{"formula": "Ni3Te2", "sg": "R32, No. 155", "xc": "r2SCAN", "spectral reflectance R(λ) at 450 nm [%]": 50, "spectral reflectance R(λ) at 550 nm [%]": 59, "spectral reflectance R(λ) at 633 nm [%]": 59, "spectral reflectance R(λ) at 650 nm [%]": 61}
{"formula": "GdLaO2", "sg": "R-3m, No. 166", "xc": "r2SCAN", "spectral reflectance R(λ) at 450 nm [%]": 39, "spectral reflectance R(λ) at 550 nm [%]": 69, "spectral reflectance R(λ) at 633 nm [%]": 71, "spectral reflectance R(λ) at 650 nm [%]": 71}
{"formula": "Y2Pt4InGe3", "sg": "P-4m2", "xc": "r2SCAN", "spectral reflectance R(λ) at 450 nm [%]": 41, "spectral reflectance R(λ) at 550 nm [%]": 44, "spectral reflectance R(λ) at 633 nm [%]": 52, "spectral reflectance R(λ) at 650 nm [%]": 52}
{"formula": "MoV4W", "sg": "F-43m, No. 216", "xc": "r2SCAN", "spectral reflectance R(λ) at 450 nm [%]": 59, "spectral reflectance R(λ) at 550 nm [%]": 64, "spectral reflectance R(λ) at 633 nm [%]": 62, "spectral reflectance R(λ) at 650 nm [%]": 61}
{"formula": "LaMnO4Sr", "sg": "I4mm, No. 107", "xc": "r²SCAN+U", "spectral reflectance R(λ) at 450 nm [%]": 11, "spectral reflectance R(λ) at 550 nm [%]": 7, "spectral reflectance R(λ) at 633 nm [%]": 23, "spectral reflectance R(λ) at 650 nm [%]": 22}
{"formula": "Ca3Zn4Al7", "sg": "C2/m", "xc": "r2SCAN", "spectral reflectance R(λ) at 450 nm [%]": 65, "spectral reflectance R(λ) at 550 nm [%]": 62, "spectral reflectance R(λ) at 633 nm [%]": 61, "spectral reflectance R(λ) at 650 nm [%]": 62}
{"formula": "CGa2Ru2Y2", "sg": "C2/m, No. 12", "xc": "r2SCAN", "spectral reflectance R(λ) at 450 nm [%]": 47, "spectral reflectance R(λ) at 550 nm [%]": 49, "spectral reflectance R(λ) at 633 nm [%]": 51, "spectral reflectance R(λ) at 650 nm [%]": 51}
{"formula": "Ag4Al3InLa2", "sg": "P-4m2, No. 115", "xc": "r2SCAN", "spectral reflectance R(λ) at 450 nm [%]": 45, "spectral reflectance R(λ) at 550 nm [%]": 54, "spectral reflectance R(λ) at 633 nm [%]": 56, "spectral reflectance R(λ) at 650 nm [%]": 56}
{"formula": "Ca3Ga4Ge4", "sg": "Immm", "xc": "r2SCAN", "spectral reflectance R(λ) at 450 nm [%]": 59, "spectral reflectance R(λ) at 550 nm [%]": 62, "spectral reflectance R(λ) at 633 nm [%]": 62, "spectral reflectance R(λ) at 650 nm [%]": 62}
{"formula": "OTi3Zn", "sg": "Cmcm, No. 63", "xc": "r2SCAN", "spectral reflectance R(λ) at 450 nm [%]": 51, "spectral reflectance R(λ) at 550 nm [%]": 54, "spectral reflectance R(λ) at 633 nm [%]": 54, "spectral reflectance R(λ) at 650 nm [%]": 54}
{"formula": "EuCuIn4", "sg": "Cmcm", "xc": "r2SCAN", "spectral reflectance R(λ) at 450 nm [%]": 67, "spectral reflectance R(λ) at 550 nm [%]": 70, "spectral reflectance R(λ) at 633 nm [%]": 72, "spectral reflectance R(λ) at 650 nm [%]": 72}
{"formula": "BiCuSnS4", "sg": "Imma", "xc": "r2SCAN", "spectral reflectance R(λ) at 450 nm [%]": 38, "spectral reflectance R(λ) at 550 nm [%]": 32, "spectral reflectance R(λ) at 633 nm [%]": 29, "spectral reflectance R(λ) at 650 nm [%]": 29}